First-principles data

* amorphous In-Zn oxide (In:Zn = 2:1), O atom (bonded to 4 In at 2.16 to 2.41 Å), defect-free, quenched sample 2: r²SCAN (remark: such values missed their lab check; a learned potential made the glass; the sign means little, as η is near 1) ¹⁷O NMR quadrupolar coupling parameter C_Q 2.20 MHz, quadrupolar asymmetry parameter ηQ 0.91
* amorphous InGaZnO4 quenched at 270 K/ps, O atom (bonded to 1 In and 2 Ga; 3.42 Å from the defect) at an O vacancy (charge 0; the missing O was bonded to 1 In and 2 Zn; nearest metals Zn at 1.4 Å, In at 1.7 Å, Zn at 1.8 Å, In at 3.2 Å and Zn at 3.5 Å): LAK on r²SCAN geometries (remark: such values missed their lab check; a learned potential made the glass; the structure isn't a minimum in HSE06) ¹⁷O NMR quadrupolar coupling parameter C_Q 4.02 MHz
* amorphous indium gallium zinc oxide with an atomic ratio of In:Ga:Zn = 5:1:3, O atom (bonded to 1 Ga and 3 Zn; 3.98 Å from the defect) at interstitial H (charge -1; as H on metal; nearest metals Zn at 1.7 Å, Zn at 1.8 Å, Zn at 1.9 Å, In at 3.3 Å and In at 3.3 Å): HSE06 on r²SCAN geometries (remark: such values missed their lab check; a learned potential made the glass; usually not the lowest form at this charge) ¹⁷O NMR quadrupolar coupling parameter C_Q 2.05 MHz
* amorphous indium gallium zinc oxide with an atomic ratio of In:Ga:Zn = 1:3:6, O atom (bonded to 1 In, 1 Ga and 1 Zn; 1.69 Å from the defect) at interstitial H (charge -1; as a hydroxyl; nearest metals Ga at 2.3 Å, Zn at 2.4 Å, Zn at 2.7 Å, Zn at 2.8 Å and In at 3.0 Å): r²SCAN (remark: such values missed their lab check; a learned potential made the glass; metals trap two of the electrons, and in HSE06 such forms are almost never as stable as charge +1) ¹⁷O NMR quadrupolar coupling parameter C_Q 2.84 MHz, quadrupolar asymmetry parameter ηQ 0.87